DFT results

[r²SCAN] YSc5N6 (space group C2/m), (111) surface, ending in Sc2N2 over Sc2N2, from the bulk band edges: ionisation energy = 3.9 eV
[HSE06] Br11Nb4Rb (space group Pmma, no. 51), (0 0 1) face, a half layer of Rb termination above Br, from the bulk band edges: ionisation energy = 4.7 eV